FePtNi2 (I-4m2)
functional: r²SCAN
density of states within about 0.4 eV of the Fermi energy: 0.744 states/eV per atom
electron spin polarization in an energy window around EF: -61.77 %
Hill-averaged shear modulus GH: 85.93 GPa
Hill-averaged Young's modulus: 227.4 GPa
c11: 286.8 GPa
c12: 178.9 GPa

PtPd9Bi2 (P4/mmm), Ni substituting for Pd (site 2 of 4), 1 in 18
functional: GGA-PBEsol
density of states within about 0.4 eV of the Fermi energy: 1.034 states/eV per atom

ZrTi3Fe4H4 (Fmm2)
functional: r²SCAN+rVV10
remark: doubtful: the cells may be in different spin or electronic states, so their differences needn't come from the stated change
density of states within about 0.4 eV of the Fermi energy: 0.554 states/eV per atom
ΔE_mix vs. Pmma TiFeH and Pmma ZrFeH: 53.70 meV/atom

Nb2SiSSe (P3m1)
functional: DFT-LDA
density of states within about 0.4 eV of the Fermi energy: 0.456 states/eV per atom